Calculations on a single Ru adatom on bare wurtzite ZnO(10-10) with rev-vdW-DF2 (remark: the same calculation in r2SCAN+rVV10 missed its lab check on barriers; the adatom is metastable, as it's lower once it enters or rearranges the surface; it may sink or react before it hops; assumes that the spin changes freely along the path; functionals disagree on its spin) yield a hopping diffusion barrier in the easiest direction of 0.107 eV and a hopping diffusion barrier in the second easiest direction of 1.251 eV. With r2SCAN+rVV10, we obtain for W adatom (single) on W(110), top layer W_3Ru in composition (remark: not checked against measurements; the added element's arrangement is assumed) a hopping diffusion barrier in the easiest direction of 1.298 eV. Calculations on a single F adatom on Ni(111) with RPBE (remark: the same calculation in r2SCAN+rVV10 missed its lab check on barriers) yield a hopping diffusion barrier in the easiest direction of 0.110 eV. With PBEsol, we obtain for a single Ag adatom on bare AlN(10-10) (remark: the same calculation in r2SCAN+rVV10 missed its lab check on barriers) a hopping diffusion barrier in the easiest direction of 0.212 eV and a hopping diffusion barrier in the second easiest direction of 0.572 eV. With HSE06//r2SCAN+rVV10, we obtain for a single Os adatom on a MoS2 monolayer (remark: the same calculation in r2SCAN+rVV10 missed its lab check on barriers) a hopping diffusion barrier in the easiest direction of 1.380 eV. With r2SCAN+rVV10, we obtain for an isolated Ag atom on H–Si(111) with one H bonded to every outermost Si atom (remark: this method missed its lab check on barriers; may depend on the cell and k-mesh) a hopping diffusion barrier in the easiest direction of 0.087 eV. Calculations on a single Cu adatom on Mo(110) with Mg in a quarter of its top layer with r2SCAN+rVV10 (remark: not checked against measurements; the added element's arrangement is assumed) yield a hopping diffusion barrier in the easiest direction of 0.719 eV. Calculations on a single Ir adatom on Ir(111) with Al in a quarter of its top layer with RPBE (remark: not checked against measurements; the added element's arrangement is assumed) yield a hopping diffusion barrier in the easiest direction of 0.379 eV. With RPBE, we obtain for a lone Al adatom on Al(111) strained biaxially by +1.5% (remark: not checked against measurements) a hopping diffusion barrier in the easiest direction of 0.041 eV. Calculations on a homoepitaxial Pt adatom on Pt(111) under 1.5% biaxial compressive strain with PBEsol (remark: not checked against measurements) yield a hopping diffusion barrier in the easiest direction of 0.313 eV. With RPBE, we obtain for a single Ru adatom on Cu(110) (remark: the same calculation in r2SCAN+rVV10 missed its lab check on barriers; the adatom is metastable, as it's lower once it enters or rearranges the surface) a hopping diffusion barrier in the easiest direction of 0.397 eV, a hopping diffusion barrier in the second easiest direction of 1.752 eV and a barrier for exchange with a surface atom of 0.301 eV. Calculations on a single Rh adatom on Rh(111) with Ta in a quarter of its top layer with PBEsol (remark: not checked against measurements; the added element's arrangement is assumed) yield a hopping diffusion barrier in the easiest direction of 0.573 eV.